monoclinic ZrO2 in P21/c, no. 14, selenium on the oxygen site, charge +2, on the O site with 3 Zr at 2.05 to 2.16 Å, atom: Se with 2 O at 1.92 to 2.28 Å and 6 Zr at 2.52 to 3.52 Å, part of the defect by r²SCAN → net Bader charge on Se in the ground state -0.07 e
zinc-blende ZnSe in F-43m, no. 216, zinc vacancy, charge state -2 by r²SCAN → average Bader charge of 4 Se atoms 2.3 Å from the defect center -0.73 e, average Bader charge of 12 Zn atoms 3.9 Å from the defect center 0.79 e